ωB97X-D3(BJ) gives the gas-phase protolysis Co(acac)2 + HCl → Co(acac)Cl + Hacac (Hacac: acetylacetone (enol), acac: acetylacetonate) an activation entropy at 298 K and 1 bar (from separated reactants, quartet path) of -130.4 J/(mol K) and a zero-point contribution to the activation enthalpy (from separated reactants, quartet path) of 0.0 kJ/mol.

ωB97X-D3(BJ) predicts that the gas-phase reaction RuO4 + SiH3OH → RuO3(OSiH3)(OH) (second reactant: a molecular model of a lone silanol, in its smallest model; surface modeled: silica) has a singlet TS entropy relative to isolated reactants (T = 298 K, p = 1 bar) of -150.6 J/(mol K) and a change in zero-point energy on going from the free reactants to the singlet transition state of -3.5 kJ/mol.

ωB97X-D3(BJ) gives the protolytic elimination of H2 from GeH4 + HI to form GeH3I in the gas phase a singlet TS entropy relative to isolated reactants (T = 298 K, p = 1 bar) of -111.8 J/(mol K) and a change in zero-point energy on going from the free reactants to the singlet transition state of 5.2 kJ/mol.

ωB97X-D3(BJ) gives the gas-phase reaction between RuO4 and SiH2Cl2 yielding the addition product RuO3(SiH2ClO)Cl a singlet TS entropy relative to isolated reactants (T = 298 K, p = 1 bar) of -153.2 J/(mol K) and a change in zero-point energy on going from the free reactants to the singlet transition state of 2.8 kJ/mol.

ωB97X-D3(BJ) predicts that the gas-phase protolysis Ti(N(CH3)2)4 + N2H4 → Ti(N(CH3)2)3(NH2NH) + HN(CH3)2 has a singlet TS entropy relative to isolated reactants (T = 298 K, p = 1 bar) of -204.6 J/(mol K) and a change in zero-point energy on going from the free reactants to the singlet transition state of 0.6 kJ/mol.

ωB97X-D3(BJ) predicts that the gas-phase abstraction Ru(cymene)(chd) + H → Ru(cyclo[C(CH(CH2)(CH3))CHCHC(CH3)CHCH])(chd) + H2 (chd: 1,3-cyclohexadiene, cymene: p-cymene) has a doublet TS entropy relative to isolated reactants (T = 298 K, p = 1 bar) of -95.1 J/(mol K) and a ZPE(TS) − ΣZPE(isolated reactants) for the doublet path of -6.3 kJ/mol.

ωB97X-D3(BJ) predicts that the gas-phase reaction MoCp2 + HOSiH2OSiH2OH → MoH(OSiH2OSiH2OH)Cp2 (second reactant: a molecular model of a pair of neighbouring silanols; surface modeled: silica) has a singlet TS entropy relative to isolated reactants (T = 298 K, p = 1 bar) of -230.3 J/(mol K) and a change in zero-point energy on going from the free reactants to the singlet transition state of 2.0 kJ/mol.

ωB97X-D3(BJ) predicts that the gas-phase ligand-transfer reaction between MoO2I2 and SiH3N(CH3)2 that yields MoO2(N(CH3)2)I and SiH3I has a singlet TS entropy relative to isolated reactants (T = 298 K, p = 1 bar) of -200.2 J/(mol K) and a change in zero-point energy on going from the free reactants to the singlet transition state of 4.9 kJ/mol.

ωB97X-D3(BJ) gives the gas-phase protolysis SiBr4 + HCl → SiBr3Cl + HBr a singlet TS entropy relative to isolated reactants (T = 298 K, p = 1 bar) of -130.4 J/(mol K) and a change in zero-point energy on going from the free reactants to the singlet transition state of -1.4 kJ/mol.

ωB97X-D3(BJ) predicts that the vapor-phase conversion of Hf(CH3O)4 and Si2H6 into HfH(CH3O)3 and CH3OSiH2SiH3 by exchange of ligands has a singlet TS entropy relative to isolated reactants (T = 298 K, p = 1 bar) of -159.7 J/(mol K) and a change in zero-point energy on going from the free reactants to the singlet transition state of 9.7 kJ/mol.

ωB97X-D3(BJ) predicts that the gas-phase ligand exchange SiBr4 + BH3 → SiHBr3 + BH2Br has a singlet TS entropy relative to isolated reactants (T = 298 K, p = 1 bar) of -140.7 J/(mol K) and a change in zero-point energy on going from the free reactants to the singlet transition state of 14.1 kJ/mol.

ωB97X-D3(BJ) predicts that the gas-phase protolysis Ru(EtCp)2 + HCl → Ru(EtCp)Cl + EtCpH (EtCpH: 1-ethylcyclopentadiene) has a singlet TS entropy relative to isolated reactants (T = 298 K, p = 1 bar) of -142.2 J/(mol K) and a change in zero-point energy on going from the free reactants to the singlet transition state of 8.4 kJ/mol.

ωB97X-D3(BJ) gives the gas-phase reaction MoOCl4 + Si(OH)(OSiH3)3 → MoO(OH)Cl3 + SiCl(OSiH3)3 (second reactant: a molecular model of a lone silanol; surface modeled: silica) a singlet TS entropy relative to isolated reactants (T = 298 K, p = 1 bar) of -231.1 J/(mol K) and a change in zero-point energy on going from the free reactants to the singlet transition state of 6.3 kJ/mol.

ωB97X-D3(BJ) predicts that the gas-phase abstraction Ru(C6H6)(chd) + NH2 → Ru(cyclo[CH2CHCHCHCHCH])(C6H6) + NH3 (chd: 1,3-cyclohexadiene) has a doublet TS entropy relative to isolated reactants (T = 298 K, p = 1 bar) of -147.4 J/(mol K) and a ZPE(TS) − ΣZPE(isolated reactants) for the doublet path of -2.9 kJ/mol.

ωB97X-D3(BJ) gives the formation of MoOCl4 and N2 from MoCl4 and N2O by gas-phase O-atom transfer a standard entropy of activation at 298 K (p° = 1 bar) on the triplet surface with respect to infinitely separated reactants of -130.2 J/(mol K) and a ZPE correction to ΔH‡ (triplet surface, relative to separated reactants) of -7.7 kJ/mol.

ωB97X-D3(BJ) predicts that the gas-phase reaction CH3CH2OH + Si(OCH3)(OSiH3)3 → Si(OH)(OSiH3)3 + CH3CH2OCH3 (second reactant: a molecular model of a methoxy group; surface modeled: silica) has a singlet TS entropy relative to isolated reactants (T = 298 K, p = 1 bar) of -185.9 J/(mol K) and a change in zero-point energy on going from the free reactants to the singlet transition state of -1.4 kJ/mol.